Simulation summary

C15 Ni₂Gd / PBEsol / mean atomic volume: 14.8 Å³/atom
ordered GeTe₀.₂₅Se₀.₇₅ (R3m, No. 160), at 8 GPa / PBE / mean atomic volume: 21.4 Å³/atom
In₂F (P3̄m1, No. 164) / PBEsol / mean atomic volume: 20.0 Å³/atom
TiMoCo4 (F-43m), +0.5% uniaxial strain along [111] / EAM (force field) / mean atomic volume: 13.1 Å³/atom